Compound & Case & Functional & Mean travel of the anions relative to the cations [Å] & Effective charge of an anion over its travel [e] \\
\hline
wz-GaN:Zn,Zr with 8.33% Zn and 8.33% Zr as percentages of all cation sites & (0001) film, 0% biaxial strain, Ga$_{40}$Zn$_4$Zr$_4$N$_{48}$ SQS cell, homogeneous polarization switching via the h-BN-like structure & r2SCAN+rVV10 & 1.241 & -2.98 \\
wurtzite Al0.75Sc0.25N with Hf on 6.25% of the cation sites and compensating vacancies on 2.08% of the cation sites & (0001) film at +2% biaxial strain, one quasi-random Al32Sc12Hf3N48 cell, uniform polarization reversal through the layered hexagonal structure & r2SCAN+rVV10 & 0.811 & -3.10 \\
polar orthorhombic (Pca21) ZrO2 with Sc on 12.5% of the cation sites and W on 6.25% of the cation sites & stress-free, one quasi-random Zr26Sc4W2O64 cell, uniform polarization reversal with the polar and spacer layers swapping roles & r2SCAN+rVV10 & 0.527 & -1.95 \\